Calculated properties

| formula | system | theory | remark | result |
|---|---|---|---|---|
| isolated slab with 8 metal-atom layers built from bulk ferroelectric Pca21 HfO2 in the (101) orientation | bulk P along [001], H2O surface density of 4 per 36 Å² on each of the two faces | r2SCAN+rVV10 | not checked against measurements | E_rel of the parent crystal (reference: bulk monoclinic P21/c) 44.8 meV per cation |
| vacuum-separated ZrO2 (100) slab containing 8 cation planes and constructed from the tetragonal structure (space group P42/nmc) | indexed to lattice parameters 3.6, 3.6 and 5.2 Å, both faces N-substituted, each with 1 × (2 N for 3 O) per 37 Å² cell | r2SCAN on r2SCAN+rVV10 geometries | not checked against measurements | E_rel of the parent crystal (reference: bulk monoclinic P21/c) 79.8 meV per cation |
| isolated slab with 8 metal-atom layers built from bulk ferroelectric Pca21 Hf0.5Zr0.5O2 in the (011) orientation | polar axis along c, alternating Hf/Zr layers, 3 F⁻ added to the positive face and 3 F substituted for O on the negative face per 1×2 cell (75 Å²) | r2SCAN on r2SCAN+rVV10 geometries | not checked against measurements | E_rel of the parent crystal (reference: bulk monoclinic P21/c) 54.6 meV per cation; vacuum level (VL) offset of the +P face with respect to the −P face -0.01 eV |